Compound  Space group  System  Method  Surface energy per unit area [J/m²]
Cr4Al13Si4  F-43m  (311) surface  r²SCAN  1.55
LuAgGe(112̄1) surface  #189  -  r²SCAN  1.25
A15 Mo₃Ir(211) surface  -  -  PBEsol  3.14
SrIrIn₂(170) surface  #63  -  r²SCAN  0.85